Calculated properties

Compound; Space group; Case; Theory; Magnetic moment [μB per atom]
Mn3Au5; P4/mmm; -; r²SCAN; 1.59
Mn2SbBi; R-3m, #166; using the Sc2SbBi cell parameters; r²SCAN; 2.04